C [R-3] by DFT (PBEsol) → theoretical smallest direct gap 4.713 eV [experiment: C (diamond, Fd-3m): smallest direct gap = 7.3 eV (298 K)]
cubic Fe3Sn [Fm-3m], (110)-oriented surface, 6.3 Å thick layer by DFT (PBEsol) → density of states within about 0.2 eV of the Fermi level 0.981 states/eV per atom, spin polarisation near the Fermi level -44.46 %, largest spin moment on one atom 2.517 μB
ScIn2GaO6 [R3] by DFT (r2SCAN) → density 6.220 g/cm³, mean distance to the nearest neighbour 2.045 Å, lattice constant a 5.352 Å, lattice constant c 14.21 Å, mean distance from In to its 6 nearest neighbours 2.191 Å, mean distance from Ga to its 6 nearest neighbours 2.029 Å
In2PAs [P213] by GFN1-xTB (tight binding) → shear modulus (Hill average) 16.50 GPa, Young's modulus (Hill average) 45.63 GPa, elastic constant C11 84.33 GPa, elastic constant C12 55.09 GPa, elastic constant C44 17.89 GPa, Poisson's ratio (Hill average) 0.383
orthorhombic CdIn2Se4 [Aem2], substitutional Sn impurity at the In site (Sn_In) (site 1 of 2), with 12.5% tin by DFT (PBEsol) → lattice constant a 8.273 Å, lattice constant b 8.368 Å, lattice constant c 11.54 Å, mean distance from the doped site to its 4 nearest neighbours 2.696 Å, change in volume per atom 1.153 %
tetragonal scheelite BiVO4, substitutional Hf impurity at the Bi site (Hf_Bi), 1/4 substitution by DFT (r2SCAN) (remark: doubtful) → substitution energy -5.5 eV
trigonal ordered Cd0.75Zn0.25Se [P3m1], substitutional As impurity at the Se site (As_Se) (site 1 of 4), with 25% arsenic by DFT (PBEsol) → lattice constant a 4.120 Å, lattice constant c 14.26 Å, mean distance from the doped site to its 4 nearest neighbours 2.625 Å, change in volume per atom -1.347 %
tetragonal Sr2CuO2Br2 [I4/mmm], (100)-oriented surface, 10.0 Å thick layer by DFT (PBE) → work function 3.7 eV
orthorhombic RuIrGe2 [Pmn21], (010)-oriented surface, 5.9 Å thick layer by DFT (PBE) → density of states within about 0.2 eV of the Fermi level 1.213 states/eV per atom
orthorhombic Ba3Al2Si2 [Immm], neutral Al monovacancy (V_Al), 35-atom host supercell by DFT (PBEsol) → mean outward shift of the defect site's first shell of neighbours 0.218 Å, largest shift of a host atom 0.253 Å
Ti2CN [P4/mmm], (110) surface, 6.4 Å film by DFT (PBEsol) → theoretical band gap 0.0 eV
trigonal AsSbCl3I3 [P3], ultrathin sheet, number of layers: 2 by DFT (LDA) (remark: doubtful) → electron affinity 4.6 eV
tetragonal BaO2 [I4/mmm], (001) surface, 13.8 Å film by MS2 → electron affinity 1.8 eV
rhombohedral Sb2SSeTe [R3m], ultrathin sheet, 1 monolayer by PBE+D3(BJ) (remark: doubtful) → electron affinity 4.5 eV
trigonal ZrSiC2 [P3m1], substitutional Nb impurity at the Zr site (Nb_Zr) (site 1 of 3), with 8.33% niobium by DFT (PBE) (remark: doubtful) → net spin moment of the cell 0.495 μB, largest spin moment on one atom 0.038 μB
rhombohedral TiNiSi4 [R-3m], substitutional Al impurity at the Ni site (Al_Ni), 1/4 substitution by DFT (PBE) (remark: doubtful: it includes the strain energy of another functional's geometry) → substitution energy 2.9 eV